Calculations on the initial uptake of RuO4 after the inhibitor (dimethylamino)dimethyl(octyl)silane (100 Pa; a full layer wherever it stays) on clean Cu(111) vs. SiOCH modelled as methylated a-SiO2 with 2.8 Si-CH3/nm² and 1.4 OH/nm² (precursor partial pressure 10 Pa) with transition-state theory on rev-vdW-DF2//r2SCAN+rVV10 (no better than guessing on published processes) (remark: this method missed its lab check on sticking probabilities; first steps on ideal surfaces, not a film's selectivity; one patch of a glass that a learned potential made; the limits are for a further step that takes 1 s or no time; the slab may have a lower form; this approach missed its lab check on selectivity; uptake on Cu(111) may be too high; uptake on SiOCH may be too low) yield a lower limit of log10 of the uptake rate on Cu(111) over that on SiOCH (250 °C) of 9.2 and a upper limit of log10 of the uptake rate on Cu(111) over that on SiOCH (250 °C) of 12.1.